Computed values

- atomic oxygen on the aluminum-terminated (111) facet of NiAl in the CsCl structure (one adatom per cell), 128 Å² surface cell: DFT-r2SCAN mean Al-O bond length between added atoms and the substrate 1.84 Å, mean Ni-O bond length between added atoms and the substrate 1.97 Å